Q: What does r2SCAN give for rhombohedral Rb6Sn6Tl6Zn in R-3?
A: The enthalpy of formation is -0.20 eV atom⁻¹.

Task: estimate the r2SCAN result for monoclinic Au2S4SnZn in C2/m.
Answer: enthalpy of formation -0.41 eV atom⁻¹

Q: What does r2SCAN+rVV10 give for triclinic Br4Cl2H8Mg2O8Zn3 in P-1?
A: The enthalpy of formation is -1.37 eV atom⁻¹.

Task: estimate the r2SCAN result for cubic Be4IrO7 in F-43m.
Answer: enthalpy of formation -2.15 eV atom⁻¹